DFT results

formula  symmetry  system  method  remark  result
Cu(111) with adsorbed CHCHCCO  -  -  r²SCAN+rVV10//rev-vdW-DF2  the same calculation in rev-vdW-DF2 missed its lab check  formation energy (against CH4(g), H2O(g) and H2(g)) 6.98 eV
elementary step C2H6* → 2CH3* on NiAl(110) (Al/Ni-terminated)  -  -  RPBE//rev-vdW-DF2  the surface itself rearranges; the reactant is unbound in this method, so this means little  activation barrier from the adsorbed reactant 3.08 eV
a 6-atom W cluster on Mo(110)  -  lowest form found, unreacted with the surface  DFT-PBEsol  the same calculation in r2SCAN+rVV10 missed its lab check  binding energy per atom against isolated adatoms (positive if bound) 0.74 eV; energy to detach one atom as an isolated adatom 1.39 eV; energy per atom relative to the bulk metal 1.06 eV; binding energy per atom against free atoms (positive if bound) 8.08 eV; energy to split into adsorbed clusters of 4 and 2 atoms 1.43 eV; energy to split into adsorbed clusters of 3 and 3 atoms 2.01 eV
monoclinic HfO2  -  Hf-site Co, net spin 2 μB at charge +1 and 3 μB at charge 0, in a metastable form at charge 0  HISS  the same atoms are lower as another defect; the spin is unsure; a lower electronic state was found; the host also self-traps holes; such barriers missed their lab check, and real ones can be far lower  classical capture barrier from the configuration-coordinate curves (hole capture at charge 0) 0.01 eV; Marcus capture barrier (hole capture at charge 0) 0.02 eV
dissociation of adsorbed CH3NCH2 into CH3NCH* and H* on Si-terminated Mo3Si(110)  -  -  rev-vdW-DF2  this method missed its lab check  activation barrier from the adsorbed reactant 0.78 eV; energy of the transition state relative to the gas-phase reactant -0.90 eV
gas-phase dissociative ionization e⁻ + HfCp2(NH2)2 → HfCp(NH2)2 + Cp⁺ + 2 e⁻  -  -  r²SCAN-D4//ωB97X-D3(BJ)  not checked against measurements  thermochemical threshold energy at 0 K 11.94 eV
monoclinic ordered In0.125Al0.875N  Cm, no. 8  In-site Cr, an ordered alloy  DFT-r2SCAN  -  local moment on the Cr atom (charge +1, in its PAW sphere) 1.84 μB; local moment on the Cr atom (charge 0, in its PAW sphere) 2.51 μB; local moment on the Cr atom (charge -1, in its PAW sphere) 3.06 μB
gaseous xenon difluoride (XeF2)  -  Xe atom (bonded to 2 F), isolated molecule  RPBE ΔSCF on r²SCAN+rVV10 geometries  its lab check passed, but lacked some of these elements  core-level Xe 3d5/2 binding energy (from the vacuum level, calibrated to one measured line) 679.47 eV
Ir(acac)(CO)2 adsorbed on Ir(111) precovered with 2.5 acac per nm²  -  1.61 nm² cell, acac: acetylacetonate  RPBE//rev-vdW-DF2  the same calculation in rev-vdW-DF2 missed its lab check on clean surfaces  adsorption energy (negative if bound) 1.49 eV; change in adsorption energy from the clean surface (positive if weaker) 2.45 eV
loss of one H atom from adsorbed CH3N to the surface, forming CH2N* and H*, on Si-terminated MoSi2(112) in the tetragonal phase  -  -  optB88-vdW//rev-vdW-DF2  not checked against measurements  reaction energy (each species adsorbed separately) 0.24 eV
gaseous Hf(NH2)  -  name: amidohafnium  ωB97M-V without VV10//ωB97X-D3(BJ)  not checked against measurements  mean static electronic polarizability 15.1 Å³
unimolecular decomposition of IrCl2(OH)(g) to IrCl(OH)(g) and Cl(g)  -  -  PBE0-D3(BJ)//ωB97X-D3(BJ)  not checked against measurements; a ground state's spin is unsure  bond dissociation energy at 0 K 2.79 eV
NH3 adsorbed on bare RuAl(110)  -  coverage 1.00 per nm², intact  r²SCAN+rVV10  this method missed its lab check  adsorption energy (negative if bound) -1.18 eV
beryllium–nickel neutral-atom pair in isolation  -  lowest electronic state found, classical scattering by the repulsive part of the potential, by centre-of-mass energy  scalar-relativistic r²SCAN  not checked against measurements  momentum-transfer cross section (at 100 eV) 1.62 Å²; momentum-transfer cross section (at 300 eV) 0.887 Å²; momentum-transfer cross section (at 1000 eV) 0.375 Å²; momentum-transfer cross section (at 3000 eV) 0.150 Å²
the gas-phase addition Nb((CH3)3CN)(N(CH3)2)3 + SiH4 → NbH(SiH3NC(CH3)3)(N(CH3)2)3  -  -  PBE0-D3(BJ)//ωB97X-D3(BJ)  not checked against measurements  reaction enthalpy at 298 K -7.8 kJ/mol
clean Si(001)-(2×1) with rebonded SB steps  -  reaction SiH3Cl(g) → SiH2Cl* + H* (dissociative adsorption) at the two atoms of the upper terrace's last dimer (bare Si and bare Si), 4.73 nm² cell  RPBE//r²SCAN+rVV10  not checked against measurements; the steps were kept buckled, though a level form with spins is lower in some methods  adsorption energy before reaction (negative if bound) 0.13 eV; reaction energy (from the separated reactants to the product) -1.60 eV
wurtzite ZnO  P63mc  Be on Zn's site, neutral, 1e20 defects/cm³, averaged over directions  r²SCAN + T-matrix and Boltzmann transport  this method missed its lab check  lattice thermal conductivity at 200 K 59.8 W/(m K); lattice thermal conductivity at 400 K 28.2 W/(m K); lattice thermal conductivity at 600 K 17.8 W/(m K)
Si3Ge in the P-4m2 structure with 12.5% Bi occupancy of the Ge sublattice (1.5×10²¹ cm⁻³)  -  ordered alloy, periodic array of neutral dopants, at the undoped r2SCAN lattice, no spin-orbit coupling  HSE06 on r²SCAN geometries  this method missed its lab check  optical effective mass along c (undoped host with as many electrons in rigid bands) 0.470 m_e; optical effective mass perpendicular to c (undoped host with as many electrons in rigid bands) 0.435 m_e
α-quartz SiO2  -  C–Ge defect pair (C_{Si}–Ge_{Si}), charge -1, spin 1/2, about C1 symmetry, nucleus: O with 1 C at 1.32 Å and 1 Ge at 2.00 Å, 2.0 Å from the atom with the most spin  r²SCAN on HSE06 geometries  this charge is never the stable one  quadrupole coupling eQVzz/h of ¹⁷O -8.99 MHz; net spin on the atom (in its Voronoi cell) 0.189 electrons
Al0.67Sc0.33N:Be,O (layered hexagonal, planarity enforced, Be = 4.17% of cations, O = 4.17% of anions)  -  stress-free, one quasi-random Al30Sc16Be2N46O2 cell  HSE06 on r²SCAN+rVV10 geometries  not checked against measurements  energy relative to the wurtzite phase 89.3 meV per formula unit
pristine TiN(100) against an amorphous SiO2 surface carrying 4.1 OH groups per nm²  -  initial uptake of bis(ethylbenzene)molybdenum after the inhibitor pyridine (100 Pa; a full layer wherever it stays), precursor at 10 Pa  transition-state theory on r²SCAN+rVV10 (no better than guessing on published processes)  this method missed its lab check on sticking probabilities; first steps on ideal surfaces, not a film's selectivity; one patch of a glass that a learned potential made; the limits are for a further step that takes 1 s or no time; the slab has a lower form; this approach missed its lab check on selectivity; uptake on SiO2 is rough; uptake on TiN(100) is rough  lower limit of log10 of the uptake rate on TiN(100) over that on SiO2 (150 °C) -22.4; lower limit of log10 of the uptake rate on TiN(100) over that on SiO2 (250 °C) -18.1; lower limit of log10 of the uptake rate on TiN(100) over that on SiO2 (350 °C) -15.2; upper limit of log10 of the uptake rate on TiN(100) over that on SiO2 (150 °C) -20.9; upper limit of log10 of the uptake rate on TiN(100) over that on SiO2 (250 °C) -14.2; upper limit of log10 of the uptake rate on TiN(100) over that on SiO2 (350 °C) -9.7
a-In–Ga–Zn–O with cation ratio In:Ga:Zn = 4:1:1  -  O atom (bonded to 2 In, 1 Ga and 1 Zn at 2.00 to 2.13 Å), defect-free, quenched sample 4  HSE06 on r²SCAN geometries  such values missed their lab check; a learned potential made the glass  quadrupole coupling C_Q of ¹⁷O -1.92 MHz
a-InZnO (In:Zn = 1:3)  -  O atom (neighbours Zn at 1.94 Å (which has 4 O), Zn at 1.94 Å (3 O), Zn at 1.99 Å (4 O), In at 2.13 Å (5 O); 3.09 Å from the defect) at an O vacancy holding one H (charge -1; as H on metal; the missing O was bonded to 1 In and 3 Zn; nearest metals Zn at 1.5 Å, Zn at 1.8 Å, In at 2.0 Å, Zn at 2.5 Å and Zn at 3.1 Å)  LAK ΔSCF on r²SCAN geometries  not checked against measurements; a learned potential made the glass; it may ionize in a larger cell; metals trap two of the electrons, and in HSE06 such forms are almost never as stable as charge +1; without the cell's charged background, about 0.2 eV higher per unit of positive charge  core-level O 1s binding-energy shift (relative to its element's mean in the defect-free film) 0.79 eV
gas-phase ion-pair formation e⁻ + AuCl(CNMe) → Au(CNMe)⁺ + Cl⁻ + e⁻  -  CNMe: methyl isocyanide  PBE0-D3(BJ)//ωB97X-D3(BJ)  not checked against measurements  thermochemical threshold energy at 0 K 7.61 eV
one Au atom on free-standing monolayer 1H-WS2 with a vacancy of one W and three of its S neighbours (cut from the upper face)  -  at the transition state for passing through  r²SCAN+rVV10  -  deformation energy of the sheet 1.21 eV
a-In–Ga–Zn–O with cation ratio In:Ga:Zn = 2:3:1  -  O atom (neighbours Ga at 1.96 Å (which has 4 O), Ga at 2.00 Å (5 O), Zn at 2.01 Å (4 O), In at 2.31 Å (6 O); 2.58 Å from the defect) at interstitial H (charge 0; as H on metal; nearest metals Zn at 1.9 Å, Zn at 1.9 Å, In at 2.8 Å, In at 3.0 Å and Ga at 3.2 Å)  HSE06 on r²SCAN geometries  a learned potential made the glass; this form is never the stable one in HSE06  isotropic ¹⁷O hyperfine coupling -26.7 MHz; principal ¹⁷O hyperfine value (smallest in size) -12.4 MHz; principal ¹⁷O hyperfine value (middle in size) -12.8 MHz; principal ¹⁷O hyperfine value (largest in size) -54.8 MHz
acid dissociation [Pd(OH)2(H2O)4]²⁺ ⇌ [Pd(OH)3(H2O)3]⁺ + H⁺ in water  -  -  LC-ωPBE-D3(BJ)/SMD//B3LYP-D4 with no outer waters and a literature proton hydration energy  the same calculation in ωB97M-V/SMD missed its lab check; the method's mean absolute error on like measurements is 4.1 log units  pKa at 25 °C -7.2
Si3Ge (P-4m2) with P on 6.25% of the Ge sites (7.5×10²⁰ cm⁻³)  -  ordered alloy, periodic array of neutral dopants, at the undoped r2SCAN lattice, no spin-orbit coupling  HSE06 on r²SCAN geometries  not checked against measurements  dopant scattering potential for electrons (rms matrix element times cell volume, between states 0.57 Å⁻¹ apart and 0.21 eV from the band edge) 7 eV Å³
RhCl6³⁻ (aq)  -  octahedral, singlet  B3LYP-D4/C-PCM with no outer waters  -  zero-point energy 16.6 kJ/mol; harmonic wavenumber of the symmetric stretch of the bonds to Rh 266 cm-1; coordination number of Rh 6
dissociative electron attachment to gas-phase LaCl2(NCO) producing LaCl2⁻ and NCO  -  -  ωB97M-V//ωB97X-D3(BJ)  not checked against measurements  thermochemical threshold energy at 0 K 4.02 eV
cubic NbC  Fm-3m, no. 225  Al diffusion by exchange with a vacancy, on C's site, paired with a vacancy of C  DFT-r2SCAN  not checked against measurements; activation energies built on it missed their lab check  migration barrier (in all three dimensions) 1.97 eV; top of the highest hop in which the guest moves (above the lowest guest-vacancy pair) 1.55 eV
IrSi(011) surface step from Si2H6* + F* to SiH3SiH2* + HF* (terminating layer Si, crystal axes b < a < c)  -  -  harmonic transition-state theory on r²SCAN+rVV10//rev-vdW-DF2  the same calculation in rev-vdW-DF2 missed its lab check on barriers; the path may rise further; only an estimate, as no saddle converged  log10 of the forward rate constant in s⁻¹ (200 °C, per site at unit coverages) 8.6; log10 of the forward rate constant in s⁻¹ (300 °C, per site at unit coverages) 9.2; log10 of the forward rate constant in s⁻¹ (400 °C, per site at unit coverages) 9.6